Computed values

[HSE06] B6P (boron subphosphide) [R-3m, no. 166], carriers: electrons: HSE06 electron effective mass along the lightest direction = 0.25 m_0, effective mass m* of electrons along the axis of largest mass from the HSE06 hybrid functional = 0.48 m_0, assured DOS mass md* for electrons from HSE06 = 0.94 m_0, Nv*K* (electrons, HSE06) = 4.2, assured electron Fermi-surface complexity factor Nv*K* at the HSE06 level = 4.2, minimum vertical separation between the two lowest conduction bands near the CBM (HSE06) = 1.33 eV
[r2SCAN] MnMgLa2O6 [R-3, no. 148]: E_f = -3.19 eV atom⁻¹
[r2SCAN] Al20Cr2Zr [Fd-3m, no. 227]: density ρ = 3.38 g/cm^3, formation energy ΔEcp relative to the most competing phases = 54 meV/atom, cohesive energy of the solid = 3.78 eV atom⁻¹, D(EF) = 0.36 per eV per atom
[r2SCAN] Ti2CSb [P63/mmc, no. 194]: E_f = -0.77 eV atom⁻¹